| Formula | Space group | System | Method | Remark | Result |
|---|---|---|---|---|---|
| La3BO3N2 | Pnma | N on B's site | HSE06 | further charges may be stable | transition level ε(0/2+) measured from the VBM 1.18 eV; transition level ε(0/2+) measured down from the CBM 0.97 eV |
| In2AsP | I-42d, tetragonal | phosphorus vacancy | r2SCAN+rVV10 with HSE06 band edges | further charges may be stable | ZPL (h⁺ capture at q = -1) 0.63 eV; d_FC (hole capture, initial charge state -1) 0.20 eV; mean phonon energy of the q → q + 1 hole-capture transition with q = -1 15 meV; lower bound on the electron–phonon coupling strength (Huang–Rhys S) for hole capture at defect charge -1 13.6; classical nonradiative hole-trapping barrier (defect charge -1 before capture) 0.23 eV; PL peak position for radiative hole capture by the -1 charge state 0.43 eV |